{"compound": "Cs2SrSn2Se4", "space_group": "C2/m", "system": "(010) face, 6.3 Å thick layer", "method": "PBEsol", "remark": "doubtful: the cells may differ in a second way, such as a distortion that only some of them made, so their differences needn't come from the stated change", "calculated smallest direct gap [eV]": 1.642}
{"compound": "SiO2", "space_group": "P21", "system": "Si-site Pd (site 2 of 2), 1 out of 16", "method": "SOGGA11-X", "calculated gap between filled and empty levels [eV]": 3.936, "net spin moment of the cell [μB]": 2, "largest spin moment on one atom [μB]": 0.825}